At the DD-PBE0 on HSE06 geometries level, an osmium substitutional on silicon (OsSi) in α-quartz SiO₂ (P3₂21) (charge +1, spin 1/2, about C2 symmetry, nucleus: Os with 4 O at 1.80 to 1.83 Å, part of the defect and with the most spin) shows an atomic spin population (Voronoi partitioning) of 0.664 electrons. At the r²SCAN ΔSCF on r²SCAN+rVV10 geometries level, a C atom (in CH3AlCl; bonded to 3 H and Al) of reacted AlMe2Cl (split into CH3AlCl (on Si) and CH3 (on Si)) on bare Si(100), with buckled dimers (p(2×2)) (coverage 0.85 per nm²) (remark: not checked against measurements; other products may be lower) shows a ΔBE(C 1s) vs. C bonded to 3 H and Al in AlMe2Cl(g) of -2.06 eV, an initial-state part of the C 1s shift (relative to C bonded to 3 H and Al in gaseous AlMe2Cl) of -0.10 eV and a final-state (screening) part of the C 1s shift (relative to C bonded to 3 H and Al in gaseous AlMe2Cl) of -1.96 eV. According to r²SCAN, an In atom (bonded to 5 O; 2.58 Å from the defect) at interstitial H (charge +1; as a hydroxyl; nearest metals In at 2.6 Å, In at 2.6 Å, Zn at 2.8 Å, In at 2.8 Å and Zn at 3.0 Å) in reduced-density amorphous InGaZnO₄ (ρ = 4.75 g cm⁻³) (remark: not checked against measurements; a learned potential made the glass; without the cell's charged background, about 0.2 eV higher per unit of positive charge; with the core hole its sign may differ) has an initial-state In 1s core-level shift (CLS) from the mean In binding energy in the defect-free film of -0.12 eV and an initial-state In 1s core-level binding energy shift relative to the same atom in the defect-free structure of -0.14 eV. At the r²SCAN+rVV10 level, SiHMe3 adsorbed on Ir(111), with a quarter layer of O in fcc hollows (2×2) (not dissociated, surface concentration 0.98E14 cm-2) (remark: at best metastable, as a reacted form is lower in r2SCAN+rVV10) shows a net charge of the adsorbed species by Bader partitioning of 0.28 e and a ΔWF on adsorption of -1.18 eV. According to HSE06-D3(BJ)//r²SCAN+rVV10, the reaction O-H* + HfCl4 → O-HfCl3* + HCl (first ligand exchange) on amorphous HfO₂ surface bearing 6.7 OH groups per nm² (surface supercell of 1.19 nm²) (remark: r2SCAN+rVV10 missed its lab check on barriers; one patch of a glass that a learned potential made) has a surface reaction barrier from the adsorbed reactant, E_act of 1.15 eV, a transition-state energy relative to the separated reactants of -1.88 eV, a backward barrier from the adsorbed products of 0.14 eV and a max(E_j − E_i) over all states i and later states j of the reaction path, including the desorbed state of 1.35 eV. According to r²SCAN ΔSCF on r²SCAN+rVV10 geometries, an N atom (bonded to 2 C and Si) of intact adsorbed SiH3(NiPr2) on 0.5 ML O(3-fold hollow)/Mo(110)-(2×1) (adsorption density 0.89 nm⁻²) (remark: its lab check passed, but had no case like this; at best metastable, as a reacted form is lower; the hole is probably overscreened in this small cell) has a N 1s core-level binding energy (CLBE, Fermi-level reference, aligned to one measured peak) of 398.25 eV. At the B3LYP-D4/C-PCM with no outer waters level, [Ru(C₄H₅O₄)(OH)(H₂O)₄]+ in water (octahedral, doublet, ligand bound by 1 carboxyl O, protonated at carboxyl O; ligand, in any protonation state: succinate) shows a Ru-O(carboxy) bond length of 2.048 Å, a Ru–OH bond length of 1.924 Å, a minimum Ru–O(H2O) bond distance of 2.057 Å and a largest Ru–O_w bond distance of 2.133 Å. According to r²SCAN ΔSCF on r²SCAN+rVV10 geometries, a surface Ru atom (bonded to 9 Ru, and to F of the adsorbate; level with the adsorbate-free surface's top heavy atom; one of 6 alike) beside reacted XeF2 (split into Xe (on Ru) and 2 × F (on Ru)) on pristine ruthenium (0001) substrate (adsorption density 0.99 nm⁻²) (remark: its lab check passed, but had no case like this; other products may be lower) has a Ru 3d5/2 core-level binding energy (CLBE, Fermi-level reference, aligned to one measured peak) of 279.70 eV, a ruthenium 3d5/2 core-electron binding energy shift (ΔCEBE) from the same level in the substrate of -0.29 eV, a Ru 3d5/2 initial-state shift vs. the substrate line of -0.20 eV and a final-state component of the Ru 3d5/2 CLS (referenced to the substrate line) of -0.09 eV. According to CCSD(T)//ωB97X-D3(BJ), dissociative electron attachment to gas-phase Si₂H₅Cl yielding Cl⁻ and Si₂H₅ (parent molecule: chlorodisilane) (remark: not checked against measurements) has a thermochemical threshold E_th(0 K) of 0.96 eV. According to r²SCAN+rVV10, the reaction ZrBr* + F* + SiBr4(g) → ZrBr2* + SiFBr3(g) at a top Zr atom (originally bonded to already come out onto the surface, 6.4 Å from its site, and has 6 F) on fluorinated (1̄11) surface of monoclinic ZrO₂ with 18.0 F atoms per nm² (rebuilt surface geometry, in-plane cell area 1.33 nm²) (remark: not checked against measurements; a state may be metastable; the surface has many rebuilt forms, and lower ones may exist; the surface is metastable, as it has a lower form) has an energy change on ligand uptake of -0.31 eV. At the r²SCAN+rVV10 level, a short-circuited capacitor of tetragonal P4mm BaTiO₃(001) with Ni-terminated NiAl(001) electrodes (16 cation planes thick, ending in TiO2 below and BaO above, CsCl-type NiAl strained to fit the film, abrupt single-domain model, polarized toward the top interface, reached by spontaneous reversal from the opposite polarity, planes counted from the interface that the polarization points away from) (remark: not checked against measurements) shows an out-of-plane polar shift between the cation and anion sublattices at cation layer 1 of 0.12 Å, an out-of-plane polar shift between the cation and anion sublattices at cation layer 2 of 0.11 Å, an out-of-plane polar shift between the cation and anion sublattices at cation layer 3 of 0.14 Å, an out-of-plane polar shift between the cation and anion sublattices at cation layer 4 of 0.12 Å, an out-of-plane polar shift between the cation and anion sublattices at cation layer 5 of 0.14 Å and an out-of-plane polar shift between the cation and anion sublattices at cation layer 6 of 0.12 Å. At the TASK on r²SCAN geometries level, substitutional Ge_(1−x)In_x (Fd-3m, x = 3.12%, [In] = 1.4×10²¹ cm⁻³) (periodically repeated neutral dopants, lattice constants fixed at the undoped r2SCAN values, no SOC, L-point conduction band edge) (remark: not checked against measurements) shows an E_VBM − E_F of the pure host at equal hole concentration with a homogeneous compensating background charge of 0.540 eV. At the r²SCAN level, C on O's site next to interstitial H in α-Al2O3 (R-3c) (charge -1) (remark: such values missed their lab check) shows an initial-state O 1s core-level shift ΔE_B with respect to the perfect crystal for the atom at 2.3 Å from the defect centre of -0.52 eV, an initial-state O 1s BE shift vs. pristine bulk (one atom at 2.5 Å from the defect center, lower-valued of 2 distinct environments there) of -0.59 eV, an initial-state ΔE_B(O 1s) w.r.t. perfect crystal (one atom at r = 2.5 Å from defect center, higher-valued of 2 site types at this r) of -0.49 eV, an initial-state O 1s core-level shift ΔE_B with respect to the perfect crystal for the atom at 2.6 Å from the defect centre of -0.79 eV, an initial-state O 1s BE shift vs. pristine bulk (one atom at 2.7 Å from the defect center, lower-valued of 2 distinct environments there) of -0.77 eV and an initial-state ΔE_B(O 1s) w.r.t. perfect crystal (one atom at r = 2.7 Å from defect center, higher-valued of 2 site types at this r) of -0.50 eV. According to TASK on r²SCAN geometries, heavily doped InAs (F-43m) with 3.12% substitution of As by C ([C] = 5.6×10²⁰ cm⁻³) (periodic doping, neutral charge state, lattice vectors held at pristine r2SCAN+rVV10 values, SOC off) (remark: not checked against measurements) has an E_VBM − E_F of the pure host at equal hole concentration with a homogeneous compensating background charge of 0.187 eV. At the GGA-PBEsol level, interstitial nitrogen (Nᵢ) in AlAs (ground-state configuration along the migration path) (remark: not checked against measurements) shows a relaxation volume for q = -1, E_F at the VBM of 8.3 Å^3 and a V_rel (q = -1, E_F = CBM) of 12.1 Å^3. At the r²SCAN + a Boltzmann size-effect model level, CuAu3 (Pm-3m) ((110) top surface, current along [001], single crystal with fully diffuse surfaces) (remark: not checked against measurements; its bulk resistivity comes from a calculation that missed its lab check) shows a resistivity of a 5 nm wide square wire at 295 K of 26.3 μΩ·cm, a resistivity of a 10 nm wide square wire at 295 K of 15.6 μΩ·cm and a resistivity of a 20 nm wide square wire at 295 K of 10.1 μΩ·cm. At the r²SCAN level, Pt (Fm3̄m) (pure shear stress on the (111) plane in the [11̄0] direction) (remark: a lower, probably false magnetic state was set aside) shows an effective elastic constant of the slowest sound wave at shear strain γ = 3.5% of 12.3 GPa. According to RPBE, Ru at the Σ9 (221)[1-10] symmetric tilt grain boundary in fcc Cu (one solute atom per 0.77 nm²) (remark: the same calculation in r2SCAN missed its lab check) has a ΔE_seg for the most stable segregation site, bulk Cu substitutional reference (negative = attractive) of 0.03 eV. According to LAK on r²SCAN geometries, heavily doped GaAs (F-43m) with 3.12% substitution of As by O ([O] = 6.9×10²⁰ cm⁻³) (periodic charge-neutral doping, pristine r2SCAN lattice constants, SOC not included) (remark: not checked against measurements; its carriers are neither clearly free nor bound; the conduction band edge is ill-defined) has a doping-induced shift of the lowest level of the split conduction band edge of -1.084 eV, a spectral weight of the lowest CBM-derived level of 34 %, a doping-induced shift of the second-lowest level of the split conduction band edge of 0.171 eV and a CB-edge spectral weight in the 2nd-lowest split level of 51 %. According to ωB97X-D3(BJ), gaseous RuF(CO)4⁺ (singlet, cation of: tetracarbonylfluororuthenium) has a Ru-F internuclear distance of 1.903 Å, a minimum Ru–C distance between central atom and ligand of 1.863 Å, a longest centre–ligand distance r_max(Ru–C) of 2.026 Å, a minimum bond angle θ(C–Ru–C) of 87 degrees, a ∠(C–Ru–C)_max of 173 degrees and a narrowest C–Ru–F angle of 86 degrees. At the transition-state theory with Eckart tunneling on PW6B95-D3(BJ)//ωB97X-D3(BJ) level, the gas-phase oxidative addition Ni(CO)3 + CH3CH2I → Ni(C2H5)I(CO)3 (remark: the same calculation in ωB97M-V missed its lab check on rates; may be far slower at low pressure; backside and radical paths weren't searched) shows a base-10 logarithm of the limiting high-pressure rate constant k_∞ in cm³ molecule⁻¹ s⁻¹ at 100 °C of -27.9, a base-10 logarithm of the limiting high-pressure rate constant k_∞ in cm³ molecule⁻¹ s⁻¹ at 200 °C of -25.1, a base-10 logarithm of the limiting high-pressure rate constant k_∞ in cm³ molecule⁻¹ s⁻¹ at 300 °C of -23.2 and a base-10 logarithm of the limiting high-pressure rate constant k_∞ in cm³ molecule⁻¹ s⁻¹ at 400 °C of -21.9. At the transition-state theory on RPBE with PBEsol's prefactor level, Co/Rh(111) (single adatom, B step, triangular microfacet) (remark: the same calculation in r2SCAN+rVV10 missed its lab check on barriers; the prefactor is assumed, and may be tenfold off) shows a step-edge exchange rate per path for adatom descent at 25 °C of 3.7e+06 s⁻¹, a step-edge exchange rate per path for adatom descent at 100 °C of 5.7e+07 s⁻¹, a step-edge exchange rate per path for adatom descent at 250 °C of 1.3e+09 s⁻¹ and a step-edge exchange rate per path for adatom descent at 400 °C of 7.3e+09 s⁻¹. At the r²SCAN on r²SCAN+rVV10 geometries level, intact adsorbed N2 on bare W(110) (coverage 0.88 per nm²) shows a post-adsorption work function φ of 4.92 eV. According to r²SCAN+rVV10, (2,4-dimethylpentadienyl)(ethylcyclopentadienyl)ruthenium adsorbed on TiN(111), with a full layer of O in the places of the next N (not dissociated, surface concentration 1.08E14 cm-2) (remark: an idealized termination; a bond of the surface opens) has a surface preparation energy (distortion to the adsorption geometry) of 1.66 eV, an adsorbate strain energy (distortion/interaction analysis) of 0.25 eV, an adsorbate-surface interaction energy E_int at the adsorbed geometry of -3.32 eV and a non-local dispersion part of the adsorption energy of -0.74 eV.